| formula | case | theory | remark | result |
|---|---|---|---|---|
| (0001)-oriented beta-Si3N4 with surface concentrations of 6.0 NH2/nm2 and 6.0 NH/nm2 | reaction N-Zr(NMe2)3* + N2H4 → N-Zr(NMe2)2(NHNH2)* + HNMe2 (co-reactant's ligand exchange; following N-H* + Zr(NMe2)4 → N-Zr(NMe2)3* + HNMe2; the grafted Zr is bonded to one NH and one NH2 of the surface), simulation cell of area 1.50 nm² | HSE06-D3(BJ)//r2SCAN+rVV10 | not checked against measurements; includes a rearrangement of the surface | adsorption energy prior to reaction (negative values indicate binding) -0.86 eV |
| α-cristobalite SiO2(101) with a single-silanol density of 4.9 nm⁻² | reaction O-H* + GeH4 → O-GeH3* + H2 (first ligand exchange), simulation cell of area 1.63 nm² | HSE06-D3(BJ)//r2SCAN+rVV10 with a CCSD(T) cluster correction | not checked against measurements | adsorption energy prior to reaction (negative values indicate binding) -0.26 eV; reaction energy from separated reactants to separated products -0.26 eV; net energy change for adsorption plus surface reaction, starting from separated reactants and excluding product desorption -0.34 eV; gaseous product desorption energy 0.08 eV |
| otherwise clean GaAs(001) with the β2(2×4) reconstruction | reaction AsH2C(CH3)3(g) + CH3* → AsHC(CH3)3* + CH4(g) (exchange with a surface group; the molecule's H atom bonds to the surface group's C atom, and the rest of the molecule stays on the surface) at a surface Ga atom at the trench's edge, next to an H-covered As atom, in-plane cell area 2.55 nm² | RPBE//r2SCAN+rVV10 | not checked against measurements | adsorption energy prior to reaction, negative for binding 0.02 eV; reaction energy from separated reactants to separated products 0.07 eV; E_rxn with the gaseous product still adsorbed, relative to the separated reactants 0.24 eV; product desorption energy -0.17 eV |
| Si(110) with a monolayer of H (one on each outermost Si atom) | etch step (*Si)(*SiH)2Si• + CH3Cl(g) → (*Si)(*SiH)2SiCl + CH3(g) (the dangling bond taking Cl from CH3Cl), in-plane cell area of 1.25 nm² | RPBE//r2SCAN+rVV10 | not checked against measurements | pre-reaction adsorption energy (negative = favorable) 0.11 eV; reaction energy from separated reactants to separated products -0.16 eV; energy of reaction from infinitely separated reactants to surface-bound products prior to desorption -0.11 eV; desorption energy of the gas-phase product -0.06 eV |